Simulation summary

With PBEsol on HSE06 geometries, we obtain for S on O's site next to interstitial O in α-quartz SiO2 (space group P3221) (charge +1, spin 1/2, about C1 symmetry) a N↑ − N↓ summed over all O atoms of 0.37 electrons, a N↑ − N↓ summed over all S atoms of 0.62 electrons and a N↑ − N↓ summed over all Si atoms of 0.01 electrons.

With DFT-HSE06, we obtain for the Si–O complex (Si_{Zr}–O_{i}) in monoclinic zirconia (space group P2_1/c) (charge +1, spin 1/2, about C1 symmetry) a N↑ − N↓ summed over all O atoms of 1.01 electrons, a N↑ − N↓ summed over all Si atoms of -0.01 electrons and a N↑ − N↓ summed over all Zr atoms of 0.00 electrons.

With DD-PBE0 on HSE06 geometries, we obtain for the Zr–vacancy complex (Zr_{Y}–Vac_{O}) in cubic yttrium oxide (charge 0, spin 1/2, on the Y site with 6 O at a mean 2.28 Å, about C1 symmetry) a N↑ − N↓ summed over all O atoms of 0.33 electrons, a N↑ − N↓ summed over all Y atoms of 0.48 electrons and a N↑ − N↓ summed over all Zr atoms of 0.19 electrons.